Computed values

Q: What does diffusion Monte Carlo on cohesion (with LDA's fixed nodes, against r2SCAN) give for Na5IO6 [C2/m]?
A: The DMC correction to the cohesive energy is -0.07 eV/atom.